DFT results

HoAs(100)/Ba2ZnN2(001) Schottky contact | r2SCAN+rVV10 with HSE06 band edges (remark: this method failed a lab check: a barrier's change between two metals on one substrate; 4f levels left out) | electron Schottky barrier -0.0547 eV | hole Schottky barrier 1.24 eV
InSe monolayer on an Au(100) electrode | r2SCAN+rVV10 with HSE06 band edges (remark: this method failed a lab check: a barrier's change between two contacts, against spectra) | electron Schottky barrier 0.398 eV | hole Schottky barrier 2.01 eV
TiSi2 on CdSe(000-1) | r2SCAN with HSE06 band edges (remark: this method failed a lab check: a barrier's change between two contacts on one III–V crystal; this method failed a lab check: a barrier's change between two nitrides or other such compounds on Si or Ge) | electron Schottky barrier 0.210 eV | hole Schottky barrier 1.20 eV
Nb(100)/Mg2NF(001) Schottky contact | r2SCAN+rVV10 with HSE06 band edges (remark: this method failed a lab check: a barrier's change between two metals on one substrate) | electron Schottky barrier 0.667 eV | hole Schottky barrier 3.01 eV
I4/mmm TiAl3(101) on Pna21 ZnSiN2(010), fit 2 | r2SCAN+rVV10 with HSE06 band edges (remark: this method failed a lab check: a barrier's change between two metals on one substrate) | electron Schottky barrier 2.04 eV | hole Schottky barrier 2.84 eV
CuAl(001)/Ag2O(110) Schottky contact | r2SCAN+rVV10 with HSE06 band edges (remark: this method failed a lab check: a barrier's change between two metals on one substrate) | electron Schottky barrier 0.0187 eV | hole Schottky barrier 1.01 eV
RuAl(110)/Si2CN4(100) Schottky contact | r2SCAN+rVV10 with HSE06 band edges (remark: this method failed a lab check: a barrier's change between two metals on one substrate) | electron Schottky barrier 3.55 eV | hole Schottky barrier 2.22 eV
CoSi2(110)/ScAl3N4(010) [wurtzite (11-20)] Schottky contact, lattice match 2 | r2SCAN+rVV10 with HSE06 band edges (remark: this method failed a lab check: a barrier's change between two metals on one substrate) | electron Schottky barrier 2.23 eV | hole Schottky barrier 2.81 eV
Cmcm YSi(010) on Pmn21 Cu2HgSiS4(010) | r2SCAN+rVV10 with HSE06 band edges (remark: this method failed a lab check: a barrier's change between two metals on one substrate) | electron Schottky barrier 0.449 eV | hole Schottky barrier 1.19 eV
Mo(110)/ferroelectric orthorhombic ZrO2(100) Schottky contact, lattice match 3 | r2SCAN+rVV10 with HSE06 band edges (remark: this method failed a lab check: a barrier's change between two metals on one substrate) | electron Schottky barrier 1.41 eV | hole Schottky barrier 4.09 eV
Cu6Sn5(110)/LiH(100) Schottky contact | r2SCAN+rVV10 with HSE06 band edges (remark: this method failed a lab check: a barrier's change between two metals on one substrate) | electron Schottky barrier 2.13 eV | hole Schottky barrier 1.83 eV
InGaAs2(110) contacted by PtGe | r2SCAN with HSE06 band edges (remark: this method failed a lab check: a barrier's change between two contacts on one III–V crystal; this method failed a lab check: a barrier's change between two nitrides or other such compounds on Si or Ge) | electron Schottky barrier 0.0106 eV | hole Schottky barrier 0.508 eV
I4/mmm In(101) on P63mc ZnO(0001)A | r2SCAN+rVV10 with HSE06 band edges (remark: this method failed a lab check: a barrier's change between two metals on one substrate) | electron Schottky barrier 0.0193 eV | hole Schottky barrier 2.50 eV; vs expt.: In on ZnO: Schottky barrier for electrons = 0.3 eV (300 K, n-type, highest reported value)
SrSi on Ge(111) | r2SCAN with HSE06 band edges | electron Schottky barrier 0.510 eV | hole Schottky barrier 0.143 eV
LaZn(111)/CdZnTe2(001) [zincblende (100)] Schottky contact, lattice match 4 | r2SCAN+rVV10 with HSE06 band edges (remark: this method failed a lab check: a barrier's change between two metals on one substrate) | electron Schottky barrier 0.00727 eV | hole Schottky barrier 1.52 eV
SnSe monolayer on a Cd(10-10) electrode | r2SCAN+rVV10 with HSE06 band edges (remark: this method failed a lab check: a barrier's change between two contacts, against spectra) | electron Schottky barrier 0.652 eV | hole Schottky barrier 0.894 eV
Cu(100)/Cu3TaS4(100) Schottky contact | r2SCAN+rVV10 with HSE06 band edges (remark: this method failed a lab check: a barrier's change between two metals on one substrate) | electron Schottky barrier 0.910 eV | hole Schottky barrier 1.94 eV
Nb(110)/KO(111) Schottky contact, lattice match 3 | r2SCAN+rVV10 with HSE06 band edges (remark: this method failed a lab check: a barrier's change between two metals on one substrate) | electron Schottky barrier 3.30 eV | hole Schottky barrier 0.940 eV
BeTe(110) contacted by Er3Si5 | r2SCAN with HSE06 band edges (remark: this method failed a lab check: a barrier's change between two contacts on one III–V crystal; this method failed a lab check: a barrier's change between two nitrides or other such compounds on Si or Ge; 4f levels left out) | electron Schottky barrier 1.74 eV | hole Schottky barrier 0.670 eV
Pnnm Pd2B(110) on P-3m1 CaZn2As2(0001) | r2SCAN+rVV10 with HSE06 band edges (remark: this method failed a lab check: a barrier's change between two metals on one substrate) | electron Schottky barrier 1.18 eV | hole Schottky barrier 0.0327 eV
Sc3InN(111)/ZrS2(0001) Schottky contact | r2SCAN+rVV10 with HSE06 band edges (remark: this method failed a lab check: a barrier's change between two metals on one substrate) | electron Schottky barrier 0.254 eV | hole Schottky barrier 1.42 eV
amorphous Nb0.7Mg0.3O2.05/GaN stack | r2SCAN with hybrid band edges (remark: a learned potential made the glass; this method failed a lab check: barrier for electrons) | CBO (insulator relative to the semiconductor) 1.03 eV
Pb(111)/CaZn2P2(0001) Schottky contact | r2SCAN+rVV10 with HSE06 band edges (remark: this method failed a lab check: a barrier's change between two metals on one substrate) | electron Schottky barrier 0.717 eV | hole Schottky barrier 0.779 eV
Sb2Te(0001)/hexagonal ZnS(0001)A [4H polytype] Schottky contact | r2SCAN+rVV10 with HSE06 band edges (remark: this method failed a lab check: a barrier's change between two metals on one substrate) | electron Schottky barrier 1.42 eV | hole Schottky barrier 2.02 eV
Cu3Au(111) deposited on CaMoO4(001) | r2SCAN+rVV10 with HSE06 band edges | electron Schottky barrier 0.832 eV
Bi on GaAs(110) | r2SCAN with HSE06 band edges (remark: this method failed a lab check: a barrier's change between two contacts on one III–V crystal; this method failed a lab check: a barrier's change between two nitrides or other such compounds on Si or Ge) | electron Schottky barrier 0.737 eV | hole Schottky barrier 0.489 eV; vs expt.: Bi on GaAs: Schottky barrier for electrons = 0.89 eV (300 K, n-type), Schottky barrier for holes = 0.61 eV (p-type, I-V)
Hf3Al3C5(0001)/CsAgO(110) Schottky contact | r2SCAN+rVV10 with HSE06 band edges (remark: this method failed a lab check: a barrier's change between two metals on one substrate) | electron Schottky barrier -0.0486 eV | hole Schottky barrier 2.78 eV
ZnSe(110) contacted by Ru2Si | r2SCAN with HSE06 band edges (remark: this method failed a lab check: a barrier's change between two contacts on one III–V crystal; this method failed a lab check: a barrier's change between two nitrides or other such compounds on Si or Ge) | electron Schottky barrier 0.908 eV | hole Schottky barrier 1.38 eV
NdGa2(10-12)/ZnSnSb2(110) Schottky contact | r2SCAN+rVV10 with HSE06 band edges (remark: this method failed a lab check: a barrier's change between two metals on one substrate; 4f levels left out) | electron Schottky barrier 0.434 eV | hole Schottky barrier -0.0723 eV
monolayer ZrSe3 on Cd(10-10) | r2SCAN+rVV10 with HSE06 band edges (remark: the sheet didn't stay whole; this method failed a lab check: a barrier's change between two contacts, against spectra) | electron Schottky barrier 0.441 eV | hole Schottky barrier 0.783 eV
Fm-3m TaN(100) on I-4 Cu2ZnGeTe4(001) | r2SCAN+rVV10 with HSE06 band edges (remark: this method failed a lab check: a barrier's change between two metals on one substrate) | electron Schottky barrier 0.0177 eV | hole Schottky barrier 0.372 eV
Pm-3m Cu3Au(111) on P-3m1 La2O2Se(0001) | r2SCAN+rVV10 with HSE06 band edges (remark: this method failed a lab check: a barrier's change between two metals on one substrate) | electron Schottky barrier 1.63 eV | hole Schottky barrier 1.63 eV